Within r²SCAN, Fe3Mn3PSb2 (P-6) is found to have a magnetic moment of 1.68 μB per atom. In4SiGe3O14 (R-3m) was studied in PBE+D3(BJ) (remark: doubtful), where its hole mass (harmonic mean over directions) equals 4.849 m_e.